Simulation summary

| crystal | case | functional | remark | result |
|---|---|---|---|---|
| dissociation of adsorbed CH₃C(CH)CH₃ into adsorbed CH₃C(C)CH₃ and H on Mo(110) | - | optB88-vdW//rev-vdW-DF2 | the same calculation in rev-vdW-DF2 missed its lab check | activation barrier from the adsorbed reactant 0.42 eV |
| decomposition of surface-bound C₂H₂ to 2 surface-bound CH fragments on the Ru(101̄5) facet | - | RPBE//rev-vdW-DF2 | - | activation barrier from the adsorbed reactant 1.04 eV; energy of the transition state relative to the gas-phase reactant -1.41 eV |
| the reaction RhI* → Rh* + I* on Rh(111) | - | optB88-vdW//rev-vdW-DF2 | the same calculation in rev-vdW-DF2 missed its lab check | activation barrier from the adsorbed reactant 0.16 eV |
| the reaction CHCHCH* → CHCCH* + H* on Si-terminated hexagonal MoSi2(10-11) | - | r2SCAN+rVV10//rev-vdW-DF2 | the same calculation in rev-vdW-DF2 missed its lab check | activation barrier from the adsorbed reactant 1.24 eV |
| Mo(NH₃)Cl₂* decomposition to Mo(NH₂)Cl₂* + H* over Mo/N-terminated β-Mo₂N(001) | - | RPBE//rev-vdW-DF2 | a much lower path may exist | activation barrier from the adsorbed reactant 1.54 eV |
| transfer of the cyclo[C(CH₂)CHCHCHCH] ligand from Ir(cyclo[C(CH₂)CHCHCHCH])(chd)* to the Ir(211) surface, leaving Ir(chd)* | chd: 1,3-cyclohexadiene | optB88-vdW//rev-vdW-DF2 | the same calculation in rev-vdW-DF2 missed its lab check; a pose with a barely broken bond is lower; an earlier saddle may be higher | activation barrier from the adsorbed reactant 0.12 eV |
| reaction SiN(C(CH3)(NCH3))(CH3)* → Me-amd* + Si* on Si-terminated CoSi2(111) | Me-amd: N,N'-dimethylacetamidinate | RPBE//rev-vdW-DF2 | - | activation barrier from the adsorbed reactant 1.84 eV |
| reaction Ti(CH3NCH2)(N(CH3)2)3* → Ti(N(CH3)2)3* + CH3NCH2* on Si-terminated C54-TiSi2(111) | - | r2SCAN+rVV10//rev-vdW-DF2 | the same calculation in rev-vdW-DF2 missed its lab check; the surface itself rearranges | activation barrier from the adsorbed reactant 1.05 eV |
| surface decomposition of NH₃* to NH₂* + H* on the Al termination of Al₃Ta(110) | - | RPBE//rev-vdW-DF2 | - | activation barrier from the adsorbed reactant 1.30 eV; energy of the transition state relative to the gas-phase reactant 0.75 eV |
| reaction Ti(CH3CH(CH3)O)4(NH)* → Ti(CH3CH(CH3)O)4* + NH* on N/Ti-terminated TiN(100) | - | rev-vdW-DF2 | this method missed its lab check; the barrier may be too low, as DFT didn't follow the whole path | activation barrier from the adsorbed reactant 1.66 eV |
| surface decomposition of CH₃CH₂CH₃* to CH₃CHCH₃* + H* on the Al termination of Al₃Ti(110) | - | rev-vdW-DF2 | this method missed its lab check | activation barrier from the adsorbed reactant 1.55 eV; energy of the transition state relative to the gas-phase reactant 1.28 eV |
| decomposition of adsorbed WO(OH) to adsorbed WO and adsorbed OH on the W(110) surface | - | RPBE//rev-vdW-DF2 | - | activation barrier from the adsorbed reactant 1.10 eV |